* tetragonal NbScCa2O6 (space group P4/mmm): DFT (PBE) calculated density 3.963 g/cm3, ⟨d_NN⟩ 2.119 angstrom, a-axis length 4.027 angstrom, c-axis length 8.113 angstrom, mean distance between the scandium site and the 6 closest atoms 2.046 angstrom
* orthorhombic Si2CN4 (space group Aea2): DFT (PBEsol) electron effective mass 1.00 m_e